Calculated properties

Ni8Pt2Ge (#12) by DFT-r2SCAN => n(Ni 3d) per atom summed over filled states 8.8, centroid of the occupied Ni 3d PDOS (EF = 0) -2.10 eV, n(Pt 5d) per atom summed over filled states 9.0, centroid of the occupied Pt 5d PDOS (EF = 0) -3.95 eV, n(Ge 4s) per atom summed over filled states 1.5, centroid of the occupied Ge 4s PDOS (EF = 0) -10.08 eV